First-principles data

At the HSE06 on r2SCAN geometries level, an O atom (bonded to 1 Ga and 3 Zn; 2.91 Å from the defect) at an O vacancy holding one H (charge +1; as H on metal; the missing O was bonded to 2 Ga and 1 Zn; nearest metals Ga at 1.7 Å, Zn at 1.8 Å, Ga at 3.0 Å, Zn at 3.5 Å and Zn at 3.5 Å) in Ga-Zn-O in the amorphous phase (Ga:Zn at. ratio 1:5) (remark: such values missed their lab check; a learned potential made the glass; includes a lasting rearrangement of the glass) shows a nuclear quadrupole coupling constant C_Q of ¹⁷O of 2.15 MHz.

At the HSE06 on r2SCAN geometries level, an O atom (bonded to 4 In; 3.31 Å from the defect) at interstitial H (charge -1; as a hydroxyl; nearest metals Zn at 2.5 Å, Zn at 2.6 Å, Zn at 2.7 Å, In at 2.8 Å and Zn at 3.0 Å) in In-Zn-O in the amorphous phase (In:Zn at. ratio 1:1) (remark: such values missed their lab check; a learned potential made the glass; it may ionize in a larger cell; metals trap two of the electrons, and in HSE06 such forms are almost never as stable as charge +1; includes a lasting rearrangement of the glass) shows a nuclear quadrupole coupling constant C_Q of ¹⁷O of 2.47 MHz.

According to HSE06 on r2SCAN geometries, an O atom (of a hydroxyl; neighbours Zn at 2.07 Å (which has 4 O), In at 2.19 Å (6 O), In at 2.29 Å (6 O); H at 0.987 Å; 0.99 Å from the defect) at interstitial H (charge -1; as a hydroxyl; nearest metals Zn at 2.4 Å, Zn at 2.4 Å, In at 2.7 Å, In at 2.7 Å and Ga at 2.7 Å) in non-crystalline In–Ga–Zn oxide with [In]:[Ga]:[Zn] = 5:1:3 (remark: such values missed their lab check; a learned potential made the glass; it may ionize in a larger cell; metals trap two of the electrons, and in HSE06 such forms are almost never as stable as charge +1) has a nuclear quadrupole coupling constant C_Q of ¹⁷O of -4.76 MHz and a quadrupolar asymmetry of 0.57.

According to HSE06 on r2SCAN geometries, an O atom (bonded to 1 In, 1 Ga and 1 Zn; 2.76 Å from the defect) at interstitial H (charge -1; as a hydroxyl; nearest metals In at 2.4 Å, Zn at 2.5 Å, In at 2.6 Å, Zn at 2.6 Å and Ga at 3.5 Å) in non-crystalline In–Ga–Zn oxide with [In]:[Ga]:[Zn] = 1:1:4 (remark: such values missed their lab check; a learned potential made the glass; it may ionize in a larger cell; metals trap two of the electrons, and in HSE06 such forms are almost never as stable as charge +1) has a nuclear quadrupole coupling constant C_Q of ¹⁷O of 5.77 MHz.

According to LAK on r2SCAN geometries, an O atom (bonded to 2 Ga and 1 Zn at 1.87 to 1.91 Å) in non-crystalline In–Ga–Zn oxide with [In]:[Ga]:[Zn] = 1:1:2 (defect-free, quenched sample 6) (remark: such values missed their lab check; a learned potential made the glass) has a nuclear quadrupole coupling constant C_Q of ¹⁷O of 6.50 MHz.

According to LAK on r2SCAN geometries, an O atom (bonded to 1 In, 1 Ga and 2 Zn; 2.87 Å from the defect) at interstitial H (charge +1; as a hydroxyl; nearest metals Zn at 2.4 Å, Zn at 2.5 Å, In at 2.6 Å, Zn at 2.7 Å and Zn at 3.0 Å) in amorphous In-Ga-Zn oxide (In:Ga:Zn = 1:3:2) (remark: such values missed their lab check; a learned potential made the glass) has a nuclear quadrupole coupling constant C_Q of ¹⁷O of 2.40 MHz.

According to LAK on r2SCAN geometries, an O atom (bonded to 4 Zn; 2.89 Å from the defect) at an O vacancy (charge +2; the missing O was bonded to 1 Ga and 3 Zn; nearest metals Ga at 2.5 Å, Zn at 2.6 Å, Zn at 2.7 Å, Zn at 2.8 Å and Ga at 3.6 Å) in Ga-Zn-O in the amorphous phase (Ga:Zn at. ratio 1:1) (remark: such values missed their lab check; a learned potential made the glass; includes a lasting rearrangement of the glass) has a nuclear quadrupole coupling constant C_Q of ¹⁷O of 2.58 MHz.

At the LAK on r2SCAN geometries level, an O atom (bonded to 1 In and 2 Ga; 3.84 Å from the defect) at an O vacancy holding two H (charge +2; as one H on metal and a hydroxyl; the missing O was bonded to 1 In, 1 Ga and 1 Zn; nearest metals In at 2.0 Å, Ga at 2.0 Å, Zn at 2.5 Å, Zn at 2.9 Å and Ga at 2.9 Å) in InGaZnO4 (amorphous, quench rate = 3 K/ps) (remark: such values missed their lab check; a learned potential made the glass) shows a nuclear quadrupole coupling constant C_Q of ¹⁷O of 3.25 MHz.

According to HSE06 on r2SCAN geometries, an O atom (bonded to 1 In and 2 Ga; 3.32 Å from the defect) at interstitial H (charge +1; as a hydroxyl; nearest metals Ga at 2.4 Å, In at 2.5 Å, Zn at 2.8 Å, Ga at 2.9 Å and In at 3.4 Å) in non-crystalline In–Ga–Zn oxide with [In]:[Ga]:[Zn] = 2:2:1 (remark: such values missed their lab check; a learned potential made the glass) has a nuclear quadrupole coupling constant C_Q of ¹⁷O of 5.08 MHz.

According to r2SCAN, an O atom (bonded to 1 Ga and 2 Zn at 1.84 to 1.97 Å) in non-crystalline In–Ga–Zn oxide with [In]:[Ga]:[Zn] = 1:2:1 (defect-free, quenched sample 2) (remark: such values missed their lab check; a learned potential made the glass) has a nuclear quadrupole coupling constant C_Q of ¹⁷O of 5.16 MHz and a quadrupolar asymmetry of 0.52.

According to HSE06 on r2SCAN geometries, an O atom (bonded to 4 Ga at 1.90 to 2.10 Å) in amorphous-phase Ga2O3 (defect-free, quenched sample 1) (remark: such values missed their lab check; a learned potential made the glass) has a nuclear quadrupole coupling constant C_Q of ¹⁷O of -4.47 MHz.

According to r2SCAN, an O atom (bonded to 1 In, 1 Ga and 1 Zn; 2.83 Å from the defect) at an O vacancy (charge +2; the missing O was bonded to 2 In, 1 Ga and 1 Zn; nearest metals In at 2.4 Å, In at 2.5 Å, Zn at 2.6 Å, Ga at 2.8 Å and Zn at 2.9 Å) in non-crystalline In–Ga–Zn oxide with [In]:[Ga]:[Zn] = 2:1:3 (remark: such values missed their lab check; a learned potential made the glass) has a nuclear quadrupole coupling constant C_Q of ¹⁷O of 4.82 MHz and a quadrupolar asymmetry of 0.48.

According to r2SCAN, an O atom (bonded to 2 In and 2 Ga at 1.82 to 2.22 Å) in In-Ga-O in the amorphous phase (In:Ga at. ratio 2:1) (defect-free, quenched sample 2) (remark: such values missed their lab check; a learned potential made the glass) has a nuclear quadrupole coupling constant C_Q of ¹⁷O of -2.54 MHz and a quadrupolar asymmetry of 0.19.

At the HSE06 on r2SCAN geometries level, an O atom (bonded to 4 In; to 3 In without the defect; 3.67 Å from the defect) at interstitial H (charge +1; as a hydroxyl; nearest metals Zn at 2.6 Å, In at 2.7 Å, Zn at 2.8 Å, In at 2.9 Å and In at 3.2 Å) in In-Zn-O in the amorphous phase (In:Zn at. ratio 5:1) (remark: such values missed their lab check; a learned potential made the glass) shows a nuclear quadrupole coupling constant C_Q of ¹⁷O of 4.15 MHz.

At the HSE06 on r2SCAN geometries level, an O atom (bonded to 1 In, 1 Ga and 1 Zn; 2.88 Å from the defect) at an O vacancy (charge +2; the missing O was bonded to 1 Ga and 3 Zn; nearest metals Zn at 2.2 Å, Ga at 2.5 Å, Zn at 2.6 Å, Zn at 2.7 Å and Zn at 3.4 Å) in non-crystalline In–Ga–Zn oxide with [In]:[Ga]:[Zn] = 1:3:6 (remark: such values missed their lab check; a learned potential made the glass) shows a nuclear quadrupole coupling constant C_Q of ¹⁷O of 6.03 MHz.

According to HSE06 on r2SCAN geometries, an O atom (bonded to 2 In and 1 Ga at 1.84 to 2.21 Å) (the higher in coupling of 2 such) in In-Ga-O in the amorphous phase (In:Ga at. ratio 1:2) (defect-free, quenched sample 2) (remark: such values missed their lab check; a learned potential made the glass) has a nuclear quadrupole coupling constant C_Q of ¹⁷O of 5.30 MHz.

At the HSE06 on r2SCAN geometries level, an O atom (bonded to 4 In; 3.16 Å from the defect) at an O vacancy holding one H (charge +1; as H on metal; the missing O was bonded to 4 In; nearest metals In at 2.2 Å, In at 2.2 Å, In at 2.4 Å, In at 2.6 Å and In at 3.6 Å) in amorphous-phase In2O3 (remark: such values missed their lab check; a learned potential made the glass; includes a lasting rearrangement of the glass) shows a nuclear quadrupole coupling constant C_Q of ¹⁷O of -2.17 MHz.

At the HSE06 on r2SCAN geometries level, an O atom (bonded to 3 In and 1 Ga; 2.75 Å from the defect) at an O vacancy holding one H (charge +1; as H on metal; the missing O was bonded to 2 In, 1 Ga and 1 Zn; nearest metals In at 2.1 Å, Zn at 2.2 Å, In at 2.2 Å, Ga at 2.4 Å and In at 3.6 Å) in non-crystalline In–Ga–Zn oxide with [In]:[Ga]:[Zn] = 10:1:1 (remark: such values missed their lab check; a learned potential made the glass) shows a nuclear quadrupole coupling constant C_Q of ¹⁷O of 2.85 MHz.

According to r2SCAN, an O atom (bonded to 2 In and 1 Ga at 1.83 to 2.19 Å) in amorphous In-Ga oxide (In:Ga = 3:1) (defect-free, quenched sample 1) (remark: such values missed their lab check; a learned potential made the glass) has a nuclear quadrupole coupling constant C_Q of ¹⁷O of 4.88 MHz and a quadrupolar asymmetry of 0.39.

According to r2SCAN, an O atom (bonded to 3 In and 1 Zn; 3.30 Å from the defect) at an O vacancy (charge +2; the missing O was bonded to 2 In, 1 Ga and 1 Zn; nearest metals Zn at 2.2 Å, Ga at 2.4 Å, In at 2.4 Å, In at 2.6 Å and Zn at 3.5 Å) in non-crystalline In–Ga–Zn oxide with [In]:[Ga]:[Zn] = 2:1:1 (remark: such values missed their lab check; a learned potential made the glass) has a nuclear quadrupole coupling constant C_Q of ¹⁷O of -2.23 MHz and a quadrupolar asymmetry of 0.74.

According to r2SCAN with semicore states, an O atom (bonded to 2 In and 1 Ga at 1.82 to 2.16 Å) in non-crystalline In–Ga–Zn oxide with [In]:[Ga]:[Zn] = 4:1:1 (defect-free, quenched sample 3) (remark: such values missed their lab check; a learned potential made the glass) has a nuclear quadrupole coupling constant C_Q of ¹⁷O of 5.48 MHz.

According to LAK on r2SCAN geometries, an O atom (bonded to 1 In and 3 Zn; 2.80 Å from the defect) at interstitial H (charge +1; as a hydroxyl; nearest metals Zn at 2.3 Å, Zn at 2.4 Å, Zn at 2.5 Å, Zn at 2.6 Å and Zn at 2.7 Å) in In-Zn-O in the amorphous phase (In:Zn at. ratio 1:3) (remark: such values missed their lab check; a learned potential made the glass; the sign means little, as η is near 1) has a nuclear quadrupole coupling constant C_Q of ¹⁷O of -0.95 MHz.

At the r2SCAN level, an O atom (bonded to 2 Ga and 1 Zn at 1.81 to 1.94 Å) (the higher in coupling of 2 such) in Ga-Zn-O in the amorphous phase (Ga:Zn at. ratio 5:1) (defect-free, quenched sample 1) (remark: such values missed their lab check; a learned potential made the glass) shows a nuclear quadrupole coupling constant C_Q of ¹⁷O of 5.43 MHz and a quadrupolar asymmetry of 0.62.

According to LAK on r2SCAN geometries, an O atom (bonded to 3 In and 1 Ga; 2.49 Å from the defect) at interstitial H (charge -1; as H on metal; nearest metals In at 1.8 Å, In at 2.1 Å, Ga at 2.9 Å, In at 3.0 Å and Ga at 3.4 Å) in non-crystalline In–Ga–Zn oxide with [In]:[Ga]:[Zn] = 2:3:1 (remark: such values missed their lab check; a learned potential made the glass; usually not the lowest form at this charge) has a nuclear quadrupole coupling constant C_Q of ¹⁷O of -2.38 MHz.